DFT results

| Compound | Space group | Method | Remark | Formation energy [eV atom⁻¹] |
|---|---|---|---|---|
| Ba2Pt2Ga2SnPbGe2 | C2 | PET-OMAD-S (machine-learned potential) | - | -0.63 |
| NbWMo | I4mm | N12 | doubtful: it includes the strain energy of another functional's geometry | -0.09 |
| mercury zinc sulfide (HgZn2S3) | P2_1 | vdW-DF3-opt1 | doubtful: it includes the strain energy of another functional's geometry | -0.64 |
| La-Sc-Cu-Ni compound LaScCu3Ni | P3m1 | PBEsol | - | -0.23 |
| PbSn2SSe2 | I4/mmm | r²SCAN | doubtful: it includes the strain energy of another functional's geometry | -0.49 |
| strontium tin fluoride (SrSnF6) | Fm-3m | HSE06 | - | -3.22 |
| tantalum niobium vanadium germanide (Ta2Nb3VGe4) | Amm2 | PET-OMAD-S (machine-learned potential) | - | -0.43 |
| Ru-Ni-Cu compound Ru2NiCu | P4/mmm | LDA | doubtful: it includes the strain energy of another functional's geometry | 0.28 |